Calculated properties

r2SCAN predicts that strontium orthoborate (Sr3(BO3)2) in Pnnm, #58 has an electron mass parallel to the c-axis of 0.50 m_0, an effective electron mass in the b direction of 0.55 m_0 and an electron effective mass along the a axis of 0.60 m_0.

r2SCAN gives Ti2NbZn6 in P6/mmm, #191 a 11 component of the elastic stiffness tensor in Voigt notation of 250 GPa, a 12 component of the elastic stiffness tensor in Voigt notation of 71.2 GPa, a 13 component of the elastic stiffness tensor in Voigt notation of 71.4 GPa, a 33 component of the elastic stiffness tensor in Voigt notation of 205 GPa and a 44 component of the elastic stiffness tensor in Voigt notation of 87.2 GPa.

r2SCAN predicts that Zr2MnB2 in P4/mbm, #127 has a theoretical bandgap of 0.00 eV.

r2SCAN gives La2Co4GeSi3 in P4mm (remark: metallic, and in good metals electrons carry most of the heat) a Pugh's ratio B/G of 1.51, a longitudinal wave velocity of 5.51 km s⁻¹, a shear wave velocity of 3.27 km s⁻¹, an average speed of sound of 3.62 km s⁻¹, a Debye temp. of 424 K and a κ_min of 1.0 W/(m·K).

r2SCAN gives W5RuPt4 in P4/mmm, #123 a volume of 15.2 Å^3/atom.

r2SCAN+rVV10 gives Rb2OsCl6 in I4/mmm a magnetic moment of 0.00 μB per atom.

r2SCAN gives SrMgGe in P4/nmm, #129 a Sr 4d partial density of states at the Fermi level per eV per Sr atom of 0.011, a Ge 4s partial density of states at the Fermi level per eV per Ge atom of 0.00 and a Ge 4p partial density of states at the Fermi level per eV per Ge atom of 0.042.

r2SCAN gives Hf2Al4C5 in R-3m, #166 an absorptive part of the interband relative permittivity at 0.5 eV of 8.6, an absorptive part of the interband relative permittivity at 0.75 eV of 3.2, an absorptive part of the interband relative permittivity at 1 eV of 4.0, an absorptive part of the interband relative permittivity at 1.25 eV of 6.4, an absorptive part of the interband relative permittivity at 1.5 eV of 9.5 and an absorptive part of the interband relative permittivity at 2 eV of 13.